First-principles data

- pristine RuAl(110), surface Ru atom (bonded to 6 Al and 4 Ru, and to Si and Cl of the adsorbate; 0.2 Å above the adsorbate-free surface's top heavy atom; one of 2 alike) beside reacted SiMeCl3 (split into CH3Si (on Al and Ru) and 3 × Cl (on Al and Ru)), adsorbate coverage of 1.00 per nm²: RPBE ΔSCF on r²SCAN+rVV10 geometries (remark: its lab check passed, but had no case like this; other products may be lower) Ru 3d5/2 relative binding energy (substrate line set to zero) 0.42 eV